First-principles data

MACE-MPA-0 (machine-learned potential) run on Al₂PdNi (space group P2₁) finished: energy of mixing from PdAl and NiAl in the P213 structure = 31.23 meV/atom